[r2SCAN on r2SCAN+rVV10 geometries] freestanding (101)-oriented Hf0.5Zr0.5O2 thin film 8 cation layers thick, cut from the ferroelectric orthorhombic Pca2_1 phase, c as the polar axis, Hf layers alternating with Zr layers, each surface carrying 3 adsorbed HF per 37 Å² (remark: not checked against measurements; includes the effect of the field from its faces' net charge; the bare film is only metastable; it may have no barrier to the lower form; only metastable): reaction energy per HF taken up by the bare film (negative if exothermic) = -2.056 eV
[one-shot HSE06 on r2SCAN+rVV10 orbitals and geometries] freestanding (101)-oriented ZrO2 thin film 12 cation layers thick, cut from the ferroelectric orthorhombic Pca2_1 phase, c as polar axis, positive polar surface functionalized with OH⁻ and negative one with H⁺, areal density 1 per 37 Å² each (remark: not checked against measurements; rough, as the bare film leaves this phase): E(products) − E(reactants) per pair of charges put on the faces when the bare slab takes up H2O = -1.837 eV
[one-shot HSE06 on r2SCAN+rVV10 orbitals and geometries] a free-standing (101) film of 6 cation layers cut from polar orthorhombic (Pca21) HfO2, polar axis c, with 3 H2O taken up on each face and 1 × (H⁺ taken off on the positive face and H⁺ added on the negative face) per 36 Å² cell (remark: not checked against measurements; the bare film is only metastable): change in total energy per cell when the adsorbate-free film takes up H2O (negative if stabilizing) = -8.913 eV